{"compound": "Fr5AuBr4", "space_group": "Fmmm", "system": "S at the Br position (site 2 of 2), 1 of 12 replaced", "method": "r2SCAN+D4", "remark": "doubtful: it includes the strain energy of another functional's geometry", "substitution energy [eV]": 3.12}
{"compound": "Nb4AlC2P(11-20)", "space_group": "P-6m2", "system": "film 7.9 angstroms in thickness", "method": "BEEF-vdW", "density of states within about 0.2 eV of the Fermi energy [states/eV per atom]": 0.708}
{"compound": "TaPd", "space_group": "P4/mmm", "method": "r²SCAN", "formation energy from the elements [eV/atom]": -0.28}
{"compound": "Nb3In", "space_group": "Pm-3n", "system": "Au substituting for Nb, 1 in 24", "method": "r²SCAN", "density of states within about 0.4 eV of the Fermi energy [states/eV per atom]": 1.016}
{"compound": "MgVO3", "space_group": "Cmcm", "method": "HSE12s", "directionally averaged hole effective mass (harmonic mean) [m_e]": 3.915, "maximum local spin moment [μ_B]": 0.800}
{"compound": "ScRhSi3", "space_group": "Cmmm", "method": "PET-OMAD-S (machine-learned potential)", "bulk elastic modulus [GPa]": 126}
{"compound": "BaV2O6", "space_group": "C2/m", "system": "neutral vanadium monovacancy, 27-atom supercell, referenced to the pure elements", "method": "GGA-PBEsol", "formation energy [eV]": 10.91}
{"compound": "Hf4C2AsSe(11-20)", "space_group": "P-6m2", "system": "film 6.8 angstroms in thickness", "method": "GGA-PBEsol", "work function Φ [eV]": 3.90}
{"compound": "Pt24HfIn15", "space_group": "P-6m2", "method": "optB88-vdW", "density of states within about 0.4 eV of the Fermi energy [states/eV per atom]": 0.250}
{"compound": "PtNiAgAl3", "space_group": "P3m1", "system": "(11-20) surface, 4.3 Å film", "method": "GGA-PBEsol", "remark": "doubtful", "density of states within about 0.2 eV of the Fermi energy [states/eV per atom]": 0.679}
{"compound": "CuTa2O6(100)", "space_group": "P-1", "system": "film 14.6 angstroms in thickness", "method": "r²SCAN", "remark": "not the ground state", "maximum local spin moment [μ_B]": 0.701}
{"compound": "Sc4C2SbTe(11-20)", "space_group": "P-6m2", "system": "film 5.2 angstroms in thickness", "method": "r²SCAN", "density of states within about 0.2 eV of the Fermi energy [states/eV per atom]": 0.427}
{"compound": "Ta4Ga2N", "space_group": "Pbam", "system": "neutral N monovacancy, 28 atoms/cell", "method": "r2SCAN+SOC", "density of states within about 0.4 eV of the Fermi energy [states/eV per atom]": 0.459}
{"compound": "Pb4S3Se", "space_group": "Cmmm", "system": "neutral Se-on-Pb antisite (site 3 of 4), 32-atom cell, from the pure elements", "method": "HSE", "remark": "doubtful: it includes the strain energy of another functional's geometry", "formation energy [eV]": 2.31}
{"compound": "Ti3Ir2In3", "space_group": "P-62m", "method": "r2SCAN+SOC", "density of states within about 0.2 eV of the Fermi energy [states/eV per atom]": 0.339}
{"compound": "V2MoS6", "space_group": "C2/m", "system": "sheet, 1 layer", "method": "PET-OMat-S (machine-learned potential)", "remark": "doubtful: it includes the strain energy of another functional's geometry", "formation energy from the elements [eV/atom]": -0.80}
{"compound": "ScRh2Sn", "space_group": "P4/mmm", "method": "HSE", "bulk elastic modulus [GPa]": 171}
{"compound": "Mg2V3O8(100)", "space_group": "C2/m", "system": "film 4.9 angstroms in thickness", "method": "HSE", "magnetic moment [μB per atom]": 0.23}
{"compound": "B-Ta2O5", "system": "Mn at the Ta position, 1 of 8 replaced", "experimental value": "undoped Ta2O5 (phase not stated): band gap = 4.0 eV (approximate)", "method": "r²SCAN", "computed widest DOS gap near the Fermi level EF [eV]": 1.260, "computed HOMO-LUMO gap [eV]": 0.482}
{"compound": "Ca2Au3Bi", "space_group": "P6/mmm", "system": "Mg at the Ca position (next to 12 Au and 2 Ca), 1 of 12 replaced", "method": "r²SCAN", "cell parameter a [Å]": 9.645, "length of lattice vector c [Å]": 3.557, "doped-site bond distance d_avg, averaged over the 14 nearest neighbours [Å]": 3.216, "relative change in volume per atom [%]": -1.069}
{"compound": "B-Nb2O5", "space_group": "C2/c", "system": "Al at the Nb position, 1 of 8 replaced", "method": "HSE", "substitution energy [eV]": 4.59}
{"compound": "ScAg5O9", "space_group": "P1", "system": "dopant pair: middle", "method": "HSE", "computed widest DOS gap near the Fermi level EF [eV]": 1.520, "computed HOMO-LUMO gap [eV]": 1.520, "energy change ΔE on forming the pair from isolated defects [eV]": -0.082}
{"compound": "SiN", "space_group": "Pnnm", "method": "vdW-DF3-opt1", "remark": "doubtful: it includes the strain energy of another functional's geometry", "formation energy from the elements [eV/atom]": -0.99}
{"compound": "As2Sb2Se3", "space_group": "C2/m", "method": "LDA", "computed VBM–CBM gap [eV]": 0.00}